- Cl1 Cu1 S1 Te1 in No. 14: r²SCAN+rVV10 mass density 4.49 g/cm^3, decomposition energy (negative if stable) 7 meV per atom, cohesive energy of the solid 3.15 eV per atom
- H7 Sr2 Y1 in No. 156: rev-vdW-DF2 mass density 3.50 g/cm^3
- potassium bifluoride in No. 58: r2SCAN mass density 2.02 g/cm^3, decomposition energy (negative if stable) 16 meV per atom, cohesive energy of the solid 3.65 eV per atom; vs expt.: KHF2 (α, I4/mcm): density 2.37 g/cm³ (relative density)
- Br8 Ca1 Pb3 in No. 221: r²SCAN+rVV10 mass density 5.65 g/cm^3, decomposition energy (negative if stable) 54 meV per atom, cohesive energy of the solid 3.26 eV per atom
- delta-Pd₂Al₃ in No. 164: r2SCAN mass density 6.13 g/cm^3, decomposition energy (negative if stable) -43 meV per atom, cohesive energy of the solid 4.60 eV per atom, density of states at the Fermi level 0.22 per eV per atom; vs expt.: density 6.132 g/cm³ (X-ray)
- Cl2 Li1 Te1 in No. 166: r²SCAN+D4 mass density 3.43 g/cm^3
- magnesium metaphosphate in No. 15: r²SCAN+rVV10 mass density 2.91 g/cm^3, decomposition energy (negative if stable) 6 meV per atom, cohesive energy of the solid 5.52 eV per atom; vs expt.: MgP2O6 (amorphous): density 2.43 g/cm³ (melt-quenched glass)
- TaW2H8 in P4/mmm: r2SCAN mass density 11.75 g/cm^3, cohesive energy of the solid 3.76 eV per atom, density of states at the Fermi level 0.195 per eV per atom
- Be1 Ir1 P1 in No. 198: r2SCAN mass density 9.59 g/cm^3, cohesive energy of the solid 5.09 eV per atom, density of states at the Fermi level 0.60 per eV per atom
- As1 Br2 Hg2 Rb1 in No. 115: r2SCAN mass density 5.86 g/cm^3, decomposition energy (negative if stable) 63 meV per atom, cohesive energy of the solid 1.99 eV per atom
- As1 Ir1 Sc1 in No. 62: r2SCAN mass density 10.51 g/cm^3, decomposition energy (negative if stable) 28 meV per atom, cohesive energy of the solid 5.73 eV per atom, density of states at the Fermi level 0.52 per eV per atom
- AgAlI4 in I-4: r²SCAN+rVV10 mass density 4.63 g/cm^3, decomposition energy (negative if stable) -33 meV per atom, cohesive energy of the solid 2.73 eV per atom
- Ga5As2PS3 in Pmm2: r2SCAN mass density 4.23 g/cm^3, decomposition energy (negative if stable) 17 meV per atom, cohesive energy of the solid 3.54 eV per atom
- lanthanum monoiodide in No. 225: r²SCAN+rVV10 mass density 6.64 g/cm^3, cohesive energy of the solid 3.96 eV per atom, density of states at the Fermi level 0.776 per eV per atom
- C₃H₃O₃N₃ in No. 155: optB86b-vdW mass density 1.78 g/cm^3, decomposition energy (negative if stable) 10 meV per atom
- In2 O12 P3 Sb1 in No. 173: r2SCAN mass density 4.34 g/cm^3, decomposition energy (negative if stable) 1 meV per atom, cohesive energy of the solid 5.04 eV per atom
- silver iodide in No. 156: r2SCAN mass density 5.96 g/cm^3, decomposition energy (negative if stable) 40 meV per atom, cohesive energy of the solid 2.33 eV per atom; vs expt.: AgI (iodyrite, P63mc): density 5.68 g/cm³; AgI (phase not stated): cohesive energy 109 kcal/mol (four-coordinate structure)
- CsSnI3 in Pmmm: r2SCAN mass density 4.46 g/cm^3, decomposition energy (negative if stable) 57 meV per atom, cohesive energy of the solid 2.55 eV per atom
- B2 Li3 O6 Sc1 in No. 5: r2SCAN mass density 2.70 g/cm^3, cohesive energy of the solid 5.94 eV per atom
- Cu2 Lu2 Pb1 in No. 65: r²SCAN+rVV10 mass density 11.24 g/cm^3, cohesive energy of the solid 4.51 eV per atom, density of states at the Fermi level 0.605 per eV per atom
- C1 Nb2 S2 in No. 166: r²SCAN+rVV10 mass density 5.44 g/cm^3, decomposition energy (negative if stable) 36 meV per atom, cohesive energy of the solid 6.53 eV per atom, density of states at the Fermi level 0.31 per eV per atom
- I1 Ru2 Y2 in No. 166: r2SCAN mass density 6.40 g/cm^3, decomposition energy (negative if stable) 52 meV per atom, cohesive energy of the solid 5.07 eV per atom, density of states at the Fermi level 0.34 per eV per atom
- C1 Th6 in No. 12: r2SCAN mass density 11.38 g/cm^3, decomposition energy (negative if stable) 38 meV per atom, cohesive energy of the solid 6.27 eV per atom, density of states at the Fermi level 1.05 per eV per atom
- cadmium indium sulfide in No. 82: r2SCAN mass density 4.25 g/cm^3; vs expt.: CdIn2S4 (cadmoindite, Fd-3m): density 4.85 g/cm³